Calculated properties

Within LAK on r²SCAN geometries, AlP (space group F-43m) doped with 3.8×10²⁰ cm⁻³ Ge occupying 1.56% of the P sublattice (ordered doping, neutral 3m-symmetry centers, lattice parameters constrained to undoped r2SCAN values, excluding spin-orbit coupling) (remark: not checked against measurements; another form is close in energy, and other methods may prefer it; the valence band edge is ill-defined) is found to have a shift on doping of the lowest level into which the valence band edge splits (majority spin) of -0.200 eV, a spectral weight of the lowest level into which the valence band edge splits (majority spin) of 8 %, a shift on doping of the second-lowest level into which the valence band edge splits (majority spin) of -0.123 eV, a spectral weight of the second-lowest level into which the valence band edge splits (majority spin) of 36 %, a shift on doping of the third-lowest level into which the valence band edge splits (majority spin) of 0.111 eV and a spectral weight of the third-lowest level into which the valence band edge splits (majority spin) of 25 %.
The reaction H2 → H* + H* (dissociative adsorption) on adsorbate-free InP(110) (1.47 nm² slab cell) was studied in r²SCAN+rVV10, where its H-P distance at the transition state (a bond that the reaction forms) equals 1.71 Å, its H-In distance at the transition state (a bond that the reaction forms) equals 1.88 Å, its H-H distance at the transition state (a bond that the reaction breaks) equals 1.14 Å and its lower bound on the transition state's imaginary frequency equals 1253 cm-1.
DMA on the clean GaSb(110) surface (intact molecule, surface coverage 0.63 nm^-2) was studied in RPBE-D3//r²SCAN+rVV10 (remark: the same calculation in r2SCAN+rVV10 missed its lab check), where its adsorption energy (negative if bound) equals -1.10 eV.
Within binary-encounter-Bethe (BEB) theory on G0W0 levels//ωB97X-D3(BJ), gaseous GaCl(NH2) (name: amidochlorogallium) (remark: not checked against measurements) is found to have a total electron-impact ionization cross section at 70 eV of 9.35 Å², a total electron-impact ionization cross section at 100 eV of 9.08 Å², a total electron-impact ionization cross section at 200 eV of 7.36 Å², a total electron-impact ionization cross section at 500 eV of 4.55 Å² and a total electron-impact ionization cross section at 1000 eV of 2.86 Å².
The ligand transfer F* + In(CH3)3 → CH3* + InF(CH3)2, which hands CH3 to a top Zr atom (originally bonded to 6 F) on β-ZrF4(-111) (1.80 nm² cell) was studied in rev-vdW-DF2//r²SCAN+rVV10 (remark: not checked against measurements; a ligand has nearly transferred in the adsorbed state), where its adsorption energy before reaction (negative if bound) equals -0.65 eV.
A Pd atom occupying a La lattice site (PdLa) in C-type La2O3 (site 8a, first coordination shell 6 × O, average site–O distance 2.45 Å) was studied in r²SCAN with HSE06 band edges (remark: less sure for a partly filled d or f shell; r2SCAN misplaces the host's 4f levels; a charge may not be stable; the host's gap may be too narrow), where its transition level above valence band (-2/-3) equals 2.98 eV and its transition level below conduction band (-2/-3) equals 1.94 eV.
Within LC-ωPBE-D3(BJ)/SMD//B3LYP-D4, the aqueous scission of the silicon–oxygen bond in Si(OSiH3)(OH)F-OSiH3 (a molecular model for SiO2) by H3PO4 in the presence of H3O⁺ (explicit solvation by 3 extra waters, 1 molar etchant in preassociated form, associative channel) (remark: this method missed its lab check) is found to have a Gibbs energy of the reactant complex relative to the separated reactants (25 °C) of 35.2 kJ/mol, a Gibbs energy of the first transition state relative to the separated reactants (Si-O forms, 25 °C) of 51.2 kJ/mol, a Gibbs energy of the first intermediate relative to the separated reactants (adduct, 25 °C) of 42.0 kJ/mol, a Gibbs energy of the second transition state relative to the separated reactants (H transfer, 25 °C) of 68.6 kJ/mol, a Gibbs energy of the second intermediate relative to the separated reactants (adduct, 25 °C) of 63.4 kJ/mol and a Gibbs energy of the product complex relative to the separated reactants (25 °C) of 33.3 kJ/mol.
Within LAK on r²SCAN geometries, a Ga atom (bonded to 4 O at 1.79 to 1.90 Å) in In-Ga-Zn oxide (amorphous, 1:3:2 metal atomic ratio) (melt-quench model no. 8, without defects) (remark: such values missed their lab check; a learned potential made the glass) is found to have a quadrupole coupling C_Q of ⁷¹Ga of -21.4 MHz.
A Ca atom occupying an Al lattice site adjacent to a Hf atom occupying an Al lattice site (CaAl–HfAl) in alpha-Al2O3 (charge +1, spin 1/2, about C1 symmetry, nucleus: O with 4 Al at 1.84 to 1.98 Å, 2.79 Å from the atom with the most spin) was studied in r²SCAN on HSE06 geometries (remark: in a test radical the isotropic part was over 25% off the all-electron value), where its isotropic ¹⁷O hyperfine coupling a equals -4.88 MHz and its axial ¹⁷O hyperfine coupling b (A∥ = a + 2b) equals -5.44 MHz.
Within rev-vdW-DF2, a single Na adatom on Si(100)-(2×1), with one OH and one H on each dimer, and every OH on the same side of the row (remark: the same calculation in r2SCAN+rVV10 missed its lab check on metal adatoms) is found to have an adsorption energy from the free atom (negative if bound) of -1.640 eV.
AlSb (F-43m) with Ge on 1.56% of the Al sites (2.7×10²⁰ cm⁻³) (periodic array of neutral dopants, at the undoped r2SCAN+rVV10 lattice, no spin-orbit coupling) was studied in DFT-r2SCAN (remark: not checked against measurements; one dopant per cell can't show mixed charge states), where its number of free carriers per dopant in the host's bands equals 0.00.
Within r²SCAN+rVV10, La,F-codoped polar orthorhombic Hf0.5Zr0.5O2 (Pca2₁) with La on 3.12% of cation sites and F on 1.56% of anion sites (zero stress, one Zr16Hf15LaO63F special quasirandom structure (SQS)) is found to have a mean Bader charge of O of -1.35 e.